Computed values

[DFT-PBEsol] VGe2 in I4/mmm (remark: doubtful: two programs disagree under PBEsol): k (589 nm) = 3.085